First-principles data

- AgCu₂I₄ in P-42m, (001)-plane biaxial strain: -2.4%: PBEsol (remark: without LO-TO splitting) highest-frequency Γ mode without LO–TO splitting 175 1/cm